Calculated properties

compound	symmetry	functional	mean atomic volume [A^3/atom]
ordered CdTe0.5Se0.25S0.25	R3m	r²SCAN+rVV10	30
FeGaPd2	I4/mmm	r²SCAN	14
AgPH2S	P21/c	r²SCAN	16
ordered Ga0.5Al1.5O3	P-1	HSE	10